Q: What does CCSD(T)//ωB97X-D3(BJ) give for the gas-phase ion-pair formation e⁻ + Nb(OH)4 → Nb(OH)3⁺ + OH⁻ + e⁻ (remark: not checked against measurements)?
A: The thermodynamic threshold energy at 0 K is 8.98 eV.

Q: What does B2GP-PLYP-D3(BJ)//ωB97X-D3(BJ) give for the gas-phase dissociative ionization e⁻ + InMe2(tBu) → InMe2 + tBu⁺ + 2 e⁻ (remark: not checked against measurements)?
A: The thermodynamic threshold energy at 0 K is 8.91 eV.

Q: What does ωB97M-V//ωB97X-D3(BJ) give for dissociative electron attachment to gas-phase AlHFCl yielding AlHCl⁻ + F (remark: not checked against measurements)?
A: The thermodynamic threshold energy at 0 K is 5.10 eV.

Task: estimate the CCSD(T)//ωB97X-D3(BJ) result for the gas-phase dissociative ionization e⁻ + YH(NHMe)2 → Y(NHMe)2⁺ + H + 2 e⁻ (remark: not checked against measurements).
Answer: thermodynamic threshold energy at 0 K 8.37 eV

Q: What does r2SCAN-D4//ωB97X-D3(BJ) give for the gas-phase dissociative electron attachment e⁻ + SnCl(OH) → Sn(OH) + Cl⁻ (remark: not checked against measurements)?
A: The thermodynamic threshold energy at 0 K is 0.62 eV.

Q: What does B2GP-PLYP-D3(BJ)//ωB97X-D3(BJ) give for the gas-phase dissociative electron attachment e⁻ + RuCl2(NH2) → RuCl(NH2) + Cl⁻ (remark: not checked against measurements)?
A: The thermodynamic threshold energy at 0 K is -0.33 eV.

Task: estimate the PBE0-D3(BJ)//ωB97X-D3(BJ) result for electron-induced dipolar dissociation (DD) of an isolated Al(SiH3) molecule into Al⁺ and [SiH3]⁻ (remark: not checked against measurements).
Answer: thermodynamic threshold energy at 0 K 7.13 eV

Task: estimate the CCSD(T)//ωB97X-D3(BJ) result for the gas-phase dissociative electron attachment e⁻ + GeH2(OMe)2 → GeH(OMe)2 + H⁻ (remark: not checked against measurements).
Answer: thermodynamic threshold energy at 0 K 2.87 eV

Task: estimate the r2SCAN-D4//ωB97X-D3(BJ) result for the gas-phase dissociative ionization e⁻ + InH2(SMe) → InH2 + SMe⁺ + 2 e⁻ (remark: not checked against measurements).
Answer: thermodynamic threshold energy at 0 K 12.07 eV

Q: What does PBE0-D3(BJ)//ωB97X-D3(BJ) give for the gas-phase ion-pair formation e⁻ + NbO2Br → NbOBr⁺ + O⁻ + e⁻ (remark: not checked against measurements)?
A: The thermodynamic threshold energy at 0 K is 12.97 eV.

Task: estimate the r2SCAN-D4//ωB97X-D3(BJ) result for the dissociation of an isolated AuI2 molecule into AuI and I⁻ upon capture of a free electron (remark: not checked against measurements; includes a large, rough spin-orbit shift).
Answer: thermodynamic threshold energy at 0 K -0.68 eV

Q: What does PBE0-D3(BJ)//ωB97X-D3(BJ) give for the gas-phase dissociative ionization e⁻ + Si(nPr)Cl → Si(nPr)⁺ + Cl + 2 e⁻ (remark: not checked against measurements)?
A: The thermodynamic threshold energy at 0 K is 11.13 eV.

Q: What does r2SCAN-D4//ωB97X-D3(BJ) give for the gas-phase dissociative electron attachment e⁻ + SiF2I → SiF2⁻ + I (remark: not checked against measurements)?
A: The thermodynamic threshold energy at 0 K is 1.02 eV.

Task: estimate the B2GP-PLYP-D3(BJ)//ωB97X-D3(BJ) result for the gas-phase dissociative electron attachment e⁻ + RhCp(CO)(PF3) → RhCp(CO) + PF3⁻ (remark: not checked against measurements; a ground state's spin is unsure).
Answer: thermodynamic threshold energy at 0 K 2.98 eV

Q: What does B2GP-PLYP-D3(BJ)//ωB97X-D3(BJ) give for the gas-phase dissociative electron attachment e⁻ + ZnCp2 → ZnCp⁻ + Cp (remark: not checked against measurements)?
A: The thermodynamic threshold energy at 0 K is 0.69 eV.

Q: What does B2GP-PLYP-D3(BJ)//ωB97X-D3(BJ) give for electron-attachment-induced OH loss from gas-phase MoF5(OH) giving MoF5⁻ (remark: not checked against measurements)?
A: The thermodynamic threshold energy at 0 K is -0.31 eV.

Task: estimate the ωB97M-V//ωB97X-D3(BJ) result for the gas-phase dissociative electron attachment e⁻ + HfCp2(OMe)2 → HfCp2(OMe)⁻ + OCH3 (remark: not checked against measurements).
Answer: thermodynamic threshold energy at 0 K 4.36 eV

Task: estimate the r2SCAN-D4//ωB97X-D3(BJ) result for the gas-phase dissociative electron attachment e⁻ + SH(OEt) → S(OEt) + H⁻ (remark: not checked against measurements).
Answer: thermodynamic threshold energy at 0 K 2.46 eV

Task: estimate the CCSD(T)//ωB97X-D3(BJ) result for NH2⁻ formation from TiCl(NH2)3 by gas-phase DEA with loss of neutral TiCl(NH2)2 (remark: not checked against measurements; some of this molecule's thresholds have a large triples correction).
Answer: thermodynamic threshold energy at 0 K 3.01 eV

Task: estimate the CCSD(T)//ωB97X-D3(BJ) result for the gas-phase ion-pair dissociation e⁻ + MoO2Br → MoOBr⁺ + O⁻ + e⁻ (remark: not checked against measurements; some of this molecule's thresholds have a large triples correction).
Answer: thermodynamic threshold energy at 0 K 13.16 eV

Q: What does PBE0-D3(BJ)//ωB97X-D3(BJ) give for the gas-phase dissociative ionization e⁻ + 4-MeOC6H4NH2 → C7H7O⁺ (SMILES COc1cc[c]cc1) + NH2 + 2 e⁻ (parent molecule: 4-methoxyaniline) (remark: a ground state's spin is unsure)?
A: The thermodynamic threshold energy at 0 K is 12.40 eV.

Q: What does CCSD(T)//ωB97X-D3(BJ) give for dissociative ionization of gas-phase TaHF3 by electron impact to give TaF3⁺ + H + 2e⁻ (remark: not checked against measurements)?
A: The thermodynamic threshold energy at 0 K is 10.78 eV.

Task: estimate the B2GP-PLYP-D3(BJ)//ωB97X-D3(BJ) result for the electron-induced heterolytic dissociation Ir(CO)2(NO) → Ir(CO)2⁻ + NO⁺ in the gas phase (remark: not checked against measurements).
Answer: thermodynamic threshold energy at 0 K 9.25 eV

Q: What does B2GP-PLYP-D3(BJ)//ωB97X-D3(BJ) give for the gas-phase dissociative ionization e⁻ + WF6(SMe2) → WF5(SMe2) + F⁺ + 2 e⁻ (remark: not checked against measurements)?
A: The thermodynamic threshold energy at 0 K is 21.23 eV.

Q: What does B2GP-PLYP-D3(BJ)//ωB97X-D3(BJ) give for the gas-phase reaction e + SnH3 → SnH2 + H⁺ + 2e (remark: not checked against measurements)?
A: The thermodynamic threshold energy at 0 K is 15.52 eV.

Task: estimate the PBE0-D3(BJ)//ωB97X-D3(BJ) result for the gas-phase ion-pair dissociation e⁻ + MoOBr → MoO⁺ + Br⁻ + e⁻ (remark: not checked against measurements; a ground state's spin is unsure).
Answer: thermodynamic threshold energy at 0 K 8.43 eV

Task: estimate the PBE0-D3(BJ)//ωB97X-D3(BJ) result for the gas-phase dissociative ionization e⁻ + SiCl3(Me-amd) → SiCl3 + Me-amd⁺ (rearranged) + 2 e⁻ (Me-amd: N,N'-dimethylacetamidinato) (remark: not checked against measurements).
Answer: thermodynamic threshold energy at 0 K 12.39 eV

Q: What does CCSD(T)//ωB97X-D3(BJ) give for the electron-induced heterolytic dissociation InH3(NH3) → InH3⁻ + NH3⁺ in the gas phase (remark: not checked against measurements)?
A: The thermodynamic threshold energy at 0 K is 10.30 eV.

Task: estimate the ωB97M-V//ωB97X-D3(BJ) result for the gas-phase dissociative electron attachment e⁻ + Ta(NtBu)Cl3 → TaCl3⁻ + NtBu (remark: not checked against measurements; a ground state's spin is unsure).
Answer: thermodynamic threshold energy at 0 K 4.78 eV

Task: estimate the B2GP-PLYP-D3(BJ)//ωB97X-D3(BJ) result for the gas-phase dissociative ionization e⁻ + SiCl2(SMe2) → SiCl(SMe2)⁺ + Cl + 2 e⁻ (remark: not checked against measurements).
Answer: thermodynamic threshold energy at 0 K 10.39 eV

Q: What does B2GP-PLYP-D3(BJ)//ωB97X-D3(BJ) give for the gas-phase ion-pair formation e⁻ + AuMe(NH3) → AuMe⁻ + NH3⁺ + e⁻ (remark: not checked against measurements)?
A: The thermodynamic threshold energy at 0 K is 10.75 eV.

Q: What does PBE0-D3(BJ)//ωB97X-D3(BJ) give for the dissociation of an isolated MoOS molecule into MoS and O⁻ upon capture of a free electron (remark: not checked against measurements)?
A: The thermodynamic threshold energy at 0 K is 4.68 eV.